Computed values

Compound  System  Theory  Remark  Number of contacts per unit area between film Al and electrode Pt atoms [per nm²]  d_min(Al_film–Pt_electrode) [Å]  Average Al(film)–Pt(electrode) contact distance [Å]
short-circuited Pt(111)/wurtzite Al0.67Sc0.33N(0001)/Pt(111) capacitor  12 cation planes thick, ordered alloy with zigzag chains of the rarer cation, fcc Pt strained to fit the film, abrupt single-domain model, at the interface that the polarization points away from  r2SCAN+rVV10  not checked against measurements  21.7  3.01  3.05
short-circuited Pt(111)/wurtzite AlN(0001)/Pt(111) capacitor  16 cation planes thick, fcc Pt strained to fit the film, abrupt single-domain model, at the interface that the polarization points toward  r2SCAN+rVV10  not checked against measurements; an electrode reconstructed  24.0  2.49  2.73